Calculated properties

[TASK] a Ga vacancy near the interface of Al2O3 on Ga-terminated GaAs(001), 9.0 Å into the GaAs from interface 2, the lower cation-terminated (001) face of GaAs against Al2O3, at a site bonded to 4 As (remark: one site in one model; a metastable level in HSE06; the defect moves or rebonds away from this site; not converged with the cell's size; the same calculation in HSE06 missed its lab check): (+1/0) charge transition level above the VBM of GaAs = 0.92 eV, (+1/-1) charge transition level above the VBM of GaAs = 0.22 eV
[HSE06 hybrid DFT] arsenic vacancy (V_As) in the vicinity of the HfO2/GaAs(110) interface, 0.9 Å into the GaAs from interface 1, the upper (110) face of GaAs against HfO2, at a site bonded to 3 Ga + 1 Hf (remark: one site in one model; includes a wider rearrangement of the stack; not converged with the cell's size; this method missed its lab check): (+1/-1) charge transition level above the VBM of GaAs = 0.67 eV, E_CBM(GaAs) − ε(+1/-1) = 0.58 eV, thermodynamic charge-state transition energy (+1/-1) measured from the valence band top of amorphous HfO2 = 4.15 eV, separation between the amorphous HfO2 conduction-band edge and the +1/-1 trap level, E_C − E_t = 1.40 eV
[HSE06 hybrid DFT] V_P near the interface of pseudomorphic In0.5Ga0.5P on GaAs(001), 6.3 Å into the In0.5Ga0.5P from interface 1, at a site bonded to 2 Ga + 2 In (remark: one site in one model; a metastable level; this method missed its lab check): (+1/0) charge transition level above the VBM of GaAs = 0.84 eV, E_CBM(GaAs) − ε(+1/0) = 0.41 eV, (+1/0) charge transition level above the VBM of In0.5Ga0.5P = 1.19 eV, E_CBM(In0.5Ga0.5P) − ε(+1/0) = 0.57 eV, (0/-1) charge transition level above the VBM of GaAs = 0.83 eV, E_CBM(GaAs) − ε(0/-1) = 0.42 eV